First-principles data

| Crystal | Case | Theory | Remark | Mean F-Nb ICOHP (added F bonded to 3 Nb) [eV] | Mean F-Nb bond order ICOBI (added F bonded to 3 Nb) |
|---|---|---|---|---|---|
| niobium (110) surface, bare before adsorption, with 3.3 × 10¹⁴ F atoms/cm² adsorbed | 0.92 nm² cell | r2SCAN+rVV10 | from a provisional projection | -2.11 | 0.22 |